Computed values

| Formula | Case | Functional | Remark | Result |
|---|---|---|---|---|
| H-capped silicon (100)-(2×1) surface, one H on each atom of the dimers | reaction BCl3 → BCl2* + Cl*, supercell area of 1.18 nm² | r²SCAN+rVV10 | not checked against measurements | ΔE_rxn (separated reactants → adsorbed products, surface annealed) -0.18 eV |
| β-Si3N4(0001) with 6.0 OH and 6.0 NH per nm² | reaction O-H* + HfCp(NMe2)3 → O-Hf(NMe2)3* + CpH (HfCp(NMe2)3 = (cyclopentadienyl)tris(dimethylamido)hafnium), 1.50 nm² cell | rev-vdW-DF2//r²SCAN+rVV10 | not checked against measurements; the gaseous product is hardly bound there; the slab has a lower form | reaction energy to the adsorbed products, relative to the separated reactants -0.01 eV |
| gaseous Mo(cod)(CO)2⁻ | doublet, anion of: dicarbonyl(1,5-cyclooctadiene)molybdenum | ωB97X-D3(BJ) | - | charge on the Mo atom from Hirshfeld population analysis (HPA) 0.32 e; Hirshfeld charge on the 1,5-cyclooctadiene ligand -0.71 e; lowest CO ligand charge (Hirshfeld) -0.37 e; most positive Hirshfeld fragment charge of any coordinated CO -0.24 e; unpaired spin population on molybdenum from Hirshfeld analysis 0.40; Hirshfeld spin population on the 1,5-cyclooctadiene ligand 0.33 |
| zinc blende AlN with Mg on 16.7% of the cation sites and Hf on 16.7% of the cation sites | stress-free, one quasi-random Al32Mg8Hf8N48 cell | r²SCAN+rVV10 | - | effective coordination number of aluminum 3.9; mean bond length of aluminum atoms 1.904 angstrom; effective coordination number of hafnium 4.0; mean bond length of hafnium atoms 2.037 angstrom; effective coordination number of magnesium 4.0; mean bond length of magnesium atoms 2.067 angstrom |
| O_i in an a-Al2O3 stack with TaN(001) electrodes on both sides | interface #1, 1.9 Å from the electrode's outermost atomic layer, 8.0×10¹³/cm² | r²SCAN | one site in one model | number of electrons transferred from the defect to the electrode (Bader) -1.20; shortest bond distance from the O atom, to a neighboring Al 1.82 angstrom; Bader charge of the O atom -1.56 e |
| amorphous InGaZnO_x (In/Ga/Zn molar ratio 1/3/6) | Ga atom (bonded to 4 O at 1.83 to 1.90 Å), quenched sample no. 4, free of defects | r²SCAN | such values missed their lab check; a learned potential made the glass | ⁷¹Ga C_Q 17.6 MHz; EFG asymmetry parameter η 0.47 |
| SiGe (F-43m) with 6.25% of the Si atoms replaced by P (1.5×10²¹ cm⁻³) | ordered-alloy model without spin-orbit coupling, periodic arrangement of neutral dopant atoms, undoped bulk r2SCAN cell dimensions | HSE06 on r²SCAN geometries | this method missed its lab check | calculated energy gap change due to doping, between the band edges of host character -0.025 eV |
| wurtzite AlN with Sc on 16.7% of the cation sites, with the dopants confined to every second basal plane | stress-free, Al40Sc8N48 cell, lowest unconstrained path found for polarization reversal in 48 formula units | HSE06 on r²SCAN+rVV10 geometries | - | calculated VBM–CBM gap (at the transition state) 4.5 eV |
| C40 TaSi2(10-11)-Si surface, clean and flat | termination with the outermost layer 0.67 Å above the (Si) layer beneath it, primitive surface unit cell | PBEsol + Boltzmann transport | the same calculation in r2SCAN missed its lab check on pure metals; a lower electronic state was found but not used | diffuse scattering fraction 1 - p (0 for specular scattering) 0.500; (ρ_film − ρ_0)·t/2 for a thick film with two identical surfaces, averaged over current directions 19.81 μΩ cm nm; surface-scattering contribution to the resistivity–thickness product per surface, thick-film limit, current along [1-210] 15.04 μΩ cm nm; surface-scattering contribution to the resistivity–thickness product per surface, thick-film limit, current along [10-1-2] 24.56 μΩ cm nm; unrelaxed 1 − p, with p the Fuchs specularity parameter (0 for specular reflection) 0.532; slope of film resistivity versus inverse thickness per surface, thick-film limit, if surface scattering were fully diffuse 39.60 μΩ cm nm |
| polar o-Hf0.5Zr0.5O2 with 6.25% of the cations replaced by Ce | (111)-oriented film, ε = -1% (biaxial), one Hf15Zr15Ce2O64 special quasirandom structure, monodomain, x1 along the long cell axis, x3 along P referenced to fluorite | r²SCAN | not checked against measurements | piezoelectric charge constant d33,f of a clamped film, perpendicular to the film plane -3.41 pm/V |
| gas-phase dissociative electron attachment e⁻ + Hthd → thd + H⁻ | parent molecule: 2,2,6,6-tetramethyl-3,5-heptanedione (enol), thd: the neutral radical of the 2,2,6,6-tetramethyl-3,5-heptanedionato ligand | r²SCAN-D4//ωB97X-D3(BJ) | not checked against measurements | thermodynamic threshold energy at 0 K 3.39 eV |
| thiophene adsorbed on bare Cu(111) | coverage 1.14 × 10¹⁴ cm⁻², molecular state | rev-vdW-DF2 | - | shortest adsorbate–surface S–Cu distance 2.50 angstrom |